Task: estimate the r²SCAN+rVV10 result for a gain peak (mostly the symmetric C-H stretch of CH3 bonded to Ga) in the infrared difference spectrum (after less before, reacting groups only, field normal to the surface, 20 cm-1 line width) of the step GaMe3 → GaMe2* + Me* on Ru(0001) with no preadsorbed species (A_cell = 1.0 nm²) (remark: not checked against measurements; the product may have lower forms).
Answer: IR intensity increase ΔI per cell, as one line of the same peak height 12 km/mol

Task: estimate the PBEsol on HSE06 geometries result for the vacancy–Si complex (V_N–Si_Al) in 2H-AlN (charge +1, spin 1/2, about Cs symmetry, nucleus: Al with 3 N at 1.87 to 1.89 Å, 3.2 Å from the atom with the most spin).
Answer: e²qQ/h of ²⁷Al 13.7 MHz and site spin magnetisation (Voronoi-cell integration) 0.097 electrons

Q: What does PBEsol on r²SCAN geometries give for Zn on Si's site in CoSi2 in Fm-3m (remark: not checked against measurements)?
A: The dissolution energy of Zn with elemental bulk Zn and Si as reference states is 1.45 eV.

Task: estimate the r²SCAN ΔSCF on r²SCAN+rVV10 geometries result for a C atom (in C9H17N2Zr; bonded to 3 H and N; 1.8 Å above the adsorbate-free surface's top heavy atom; one of 3 alike) of the adsorbed product of the step O-H* + ZrCp(NMe2)3 → O-Zr(C5H5)(NMe2)2* + HNMe2 on bixbyite (Ia-3) In₂O₃ with a hydroxylated (111) face carrying bridging OH at an areal density of 3.4 nm⁻² (surface concentration Γ = 0.56 nm⁻²) (remark: its lab check passed, but had no case like this; the product may have lower forms).
Answer: C 1s BE (vs. E_vac of the adsorbate-free surface, one-point calibration to experiment) 289.87 eV

Q: What does rev-vdW-DF2 give for the reaction cyclo[C(CH)CHCHCHCH]* → CHCHCHCHCCH* on Ir(100) (remark: this method missed its lab check)?
A: The forward barrier E_a,fwd, referenced to the adsorbed reactant is 0.80 eV.

Task: estimate the r²SCAN+rVV10 result for a surface W atom (bonded to 10 W, and to N of the adsorbate; 0.2 Å above the adsorbate-free surface's top heavy atom; one of 3 alike) beside intact adsorbed Hf(NEtMe)4 on bare W(110) (coverage 0.67 per nm²).
Answer: shortest W–W bond 2.74 Å, max. W-W bond distance 3.25 Å and d(W–N_ads) 2.36 Å

Task: estimate the optB88-vdW//rev-vdW-DF2 result for the reaction SiH3Cl* → SiH2Cl* + H* on Ru/Si-terminated CsCl-type RuSi(110) precovered with 14.4 Si per nm² (0.97 nm² cell) (remark: the same calculation in rev-vdW-DF2 missed its lab check on clean surfaces' barriers; the surface itself rearranges).
Answer: E_a,rev (from separately adsorbed products) 1.35 eV

Task: estimate the detailed balance with unit sticking on rev-vdW-DF2 result for Ni(tmeda)Cl2 adsorbed on Al-terminated Ni2Al3(10-11) (tmeda: tetramethylethylenediamine) (remark: this method missed its lab check on binding energies).
Answer: desorption rate constant at 200 °C, log10(k/s⁻¹) -34.3, desorption rate constant at 300 °C, log10(k/s⁻¹) -25.3 and desorption rate constant at 400 °C, log10(k/s⁻¹) -19.0

Q: What does ωB97X-D3(BJ) give for the reactant-side complex (gas-phase protolysis, Rh(NH₂)₂F₄ + NH₃ → Rh(NH₂)₃F₃ + HF) (total spin 3/2)?
A: The S − S(separated reactants) at 298 K and 1 bar is -127.7 J/(mol K), the F–N distance for the extra bond between the two reactants is 2.18 Å, the F–N Mayer BO (additional inter-reactant bond) is 0.25, the Hirshfeld fragment charge (first reactant) is -0.42 e and the integrated spin density on the atoms of reactant 1 is 2.18.

Task: estimate the PBEsol result for Ru₃₆W₂₄N₄₀ in the amorphous state (quenched from the melt) (remark: a learned potential made the glass).
Answer: typical nearest-neighbor distance r_NN among W atoms 2.91 Å, typical interatomic distance from tungsten to the closest ruthenium 2.63 Å, typical interatomic distance from tungsten to the closest nitrogen 1.98 Å, typical nearest-neighbor distance r_NN among Ru atoms 2.59 Å, typical interatomic distance from ruthenium to the closest nitrogen 2.00 Å and typical nearest-neighbor distance r_NN among N atoms 2.63 Å

Q: What does HSE06 give for an Ir dopant on a Nb site (Ir_Nb) in ferroelectric LiNbO₃ in R3c?
A: The shortest Ir–O bond length, q = +1 is 1.85 Å, the iridium displacement from the lattice site in the +1 charge state is 0.11 Å, the shortest Ir–O bond length, q = 0 is 1.85 Å, the iridium displacement from the lattice site in the 0 charge state is 0.13 Å, the shortest Ir–O bond length, q = -1 is 1.95 Å and the iridium displacement from the lattice site in the -1 charge state is 0.15 Å.

Task: estimate the RPBE//rev-vdW-DF2 result for the decomposition of surface-bound Si₃H₈ to surface-bound SiH₃SiH₂SiH₂ and H on Si-terminated IrSi(011) (b < a < c) bearing an Cl precoverage of 8.9 per nm² (lateral cell area: 1.57 nm²) (remark: the saddle has no imaginary mode on a rigid slab; any barrier to entering the layer is left out; DFT didn't follow the whole path).
Answer: apparent activation energy relative to the gas-phase reactant 1.41 eV

Task: estimate the r²SCAN result for the vacancy–N complex (V_O–N_O) in monoclinic Ga₂O₃ (first O site 4-coordinate by Ga, mean 2.01 Å, second O site 3-coordinate by Ga, mean 1.87 Å, spin-only moments 1 μB (charge 0) and 0 μB (charge -1), charge 0 in a higher-lying local minimum) (remark: one charge is never the lowest (negative U); such energies were too low in their lab check).
Answer: vertical emission energy for radiative capture of an electron by the defect in charge state 0 0.33 eV and vertical optical ionization energy, electron to the conduction band, initial charge state -1 2.61 eV

Q: What does PBEsol on HSE06 geometries give for the P–Cl complex (P_Si–Cl_C) in 4H-SiC (4H polytype, charge +1, spin 1/2, on the hexagonal site of C and the hexagonal site of Si, about Cs symmetry, nucleus: C with 4 Si at 1.88 to 1.90 Å, 4.4 Å from the atom with the most spin)?
A: The carbon-13 contact hyperfine coupling is 21.5 MHz, the ¹³C anisotropic hyperfine parameter b (A∥ = a + 2b) is 1.28 MHz and the site spin magnetisation (Voronoi-cell integration) is 0.014 electrons.

Q: What does ωB97M-V/SMD//B3LYP-D4 give for the aqueous oxidation of the Ge-H bond of Ge(GeH3)3-H (a cluster model of germanium) by H2SO5 (3 further explicit waters, etchant at 1 mol/L, its parts already together, one-step oxidation) (remark: this method missed its lab check; B3LYP-D4 and ωB97M-V disagree, so the saddle may be misplaced; probably too high, as this functional overestimates saddles with a long O-O bond; ωB97M-V's barriers for Ge and SiGe are far above those from measured etch rates)?
A: The Gibbs energy of activation at 25 °C taken as the largest increase from the reactants or any preceding minimum is 114.9 kJ/mol and the log10 k (Eyring, per bond, k in s⁻¹, 25 °C, 1 M preassociated etchant) is -7.3.

Task: estimate the rev-vdW-DF2 result for CH₃C(CH)CH₃/MoSi₂(110) (tetragonal phase, Mo/Si-terminated) (remark: this method missed its lab check).
Answer: formation energy with CH₄(g) and H₂(g) as reference states 2.57 eV